First-principles data

Sr4Se3S (Pm-3m) / PET-OMat-S (machine-learned potential) / energy of formation -2.1 eV/atom
NiIrNa2 (R3m) / LDA (remark: doubtful: it includes the strain energy of another functional's geometry) / energy of formation 0.4 eV/atom
Ge2AsP (I4_1md) / LDA / energy of formation 0.0 eV/atom
PdV2 (Fmmm) / HSE / energy of formation -0.2 eV/atom
Cu2HgS2Te (P3m1) / GGA-PBEsol / energy of formation -0.1 eV/atom
Ta2TiSi2C5 (P3m1) / r2SCAN+SOC / energy of formation -0.2 eV/atom
Pt2TiS6 (C2/m) / r²SCAN (remark: doubtful: it includes the strain energy of another functional's geometry) / energy of formation -0.8 eV/atom
Pb3SnMg2As4 (Pm) / HSE / energy of formation -0.2 eV/atom
Pt4S3Se2Te3 (P3m1) / r2SCAN+rVV10 / energy of formation 0.0 eV/atom
In2BiSe (R-3m) / RPA@r2SCAN (remark: doubtful: it includes the strain energy of another functional's geometry) / energy of formation -0.2 eV/atom
Zn3AgKSO3 (Cm) / HSE / energy of formation -1.1 eV/atom
Sn2P2TeSe (Imm2) / r²SCAN / energy of formation 0.2 eV/atom